Simulation summary

Formula & Symmetry & Theory & Result \\
\hline
Ba$_6$Mg$_7$ & R$\bar{3}$m & r2SCAN meta-GGA & elastic stiffness C11 27.1 GPa; elastic stiffness C12 11.2 GPa; elastic stiffness C13 9.4 GPa; elastic stiffness C33 33.0 GPa; elastic stiffness C44 7.6 GPa; elastic stiffness C14 -0.3 GPa \\
C$_{16}$H$_{40}$CuN$_{14}$ & I4/m & r2SCAN+rVV10 & Cu magnetic moment 0.52 μ_B \\
Ba2InGa2Sb4 & C2/m & r2SCAN+rVV10 & elastic stiffness C44 26.7 GPa; elastic stiffness C55 26.7 GPa; elastic stiffness C66 28.0 GPa; elastic stiffness C15 8.3 GPa; elastic stiffness C25 -1.3 GPa; elastic stiffness C35 1.6 GPa \\
lithium niobate (LiNbO$_3$) & Pnma & r2SCAN meta-GGA & energy offset between the first and second valence bands 0.00 eV \\
HfTiMoCo & F-43m & r2SCAN meta-GGA & volume per atom 15.5 Å³/atom \\
Cs$_7$Ca$_4$(N$_3$)$_{15}$ & P$\bar{1}$ & r2SCAN meta-GGA & m*$_{DOS}$ (electrons) 5.2 m0; effective conduction band density of states (300 K) 3e+20 cm⁻³; gap to the next-higher conduction band 0.05 eV; effective mass of a hole (m*$_h$) 18 m0; valence band DOS mass 10 m0; VB effective density of states at room temperature 8.1e+20 cm⁻³ \\
Pd9AgZn2 & P4/mmm & r2SCAN meta-GGA & mean Bader atomic volume of palladium 15.6 Å3; mean Bader atomic volume of silver 14.9 Å3; mean Bader atomic volume of zinc 11.1 Å3 \\
Ca2Ag5Ga2 & P4/mmm & r2SCAN meta-GGA & volume per atom 20.5 Å³/atom \\
FrICl6 & R-3m & r2SCAN+rVV10 & elastic stiffness C11 24.5 GPa; elastic stiffness C12 9.5 GPa; elastic stiffness C13 5.5 GPa; elastic stiffness C33 33.6 GPa; elastic stiffness C44 2.9 GPa; elastic stiffness C14 -0.9 GPa \\
RbKSiTeS$_2$ & C2/m & r2SCAN+rVV10 & volume per atom 32.3 Å³/atom \\
Na$_2$BaCaBr$_6$ & R3 & HSE06 hybrid DFT & calculated min. direct gap 5.73 eV; calculated E$_g$ (with SOC) 5.58 eV; calculated lowest direct energy gap with spin–orbit effects 5.58 eV \\
FeBe5 & F-43m & r2SCAN meta-GGA & Drude plasma frequency 2.34 eV; root mean square (RMS) electron velocity on the Fermi surface 2.41 ×10⁵ m/s; ρ$_0$ × λ 23.1 ×10⁻¹⁶ Ω m² \\
Ti2V4C3P3 & C2/c & r2SCAN meta-GGA & volume-normalized absorption cross section of a small nanosphere in water (400–700 nm) 13 μm²/μm³; volume-normalized absorption cross section of a small nanosphere in water (700–1350 nm) 4.7 μm²/μm³ \\
Ca$_3$Co$_2$O$_6$ & C2/c & r2SCAN+U shifted to the HSE06 gap & calculated E$_{onset}$ − E$_g$ 0.11 eV; threshold energy for direct absorption of 10 per micrometer 3.39 eV; direct absorption coefficient at 589 nm 0.00 per μm; η$_{max}$ of an ideal 0.5 μm thick solar cell (direct transitions only) 7.5 % \\
YbZr4S8 & R-3m & r2SCAN meta-GGA & unscreened free-carrier plasma energy ħω_p 2.95 eV; lowest unscreened intraband plasma energy over electric-field directions 2.13 eV; lowest plasmon frequency 1.48 eV; optical transparency window width ΔE above the plasmon 0.00 eV; solar absorptance α$_s$ (opaque) 69 %; daylight transmission at 10 nm thickness 77 % \\
Zr$_5$Co$_{19}$P$_{12}$ & P$\bar{6}$2m & r2SCAN meta-GGA & magnetisation μ$_{0M}$ 0.33 T; spin polarization ratio at the Fermi level 46 % \\